Computed values

Compound & Case & Theory & Total net spin on magnesium atoms [electrons] & Total net spin on oxygen atoms [electrons] & Total net spin on palladium atoms [electrons] \\
\hline
magnesium oxide MgO & Pd_Mg center, charge +1, spin 1/2, about D4h symmetry & DFT-HSE06 & 0.01 & 0.38 & 0.61 \\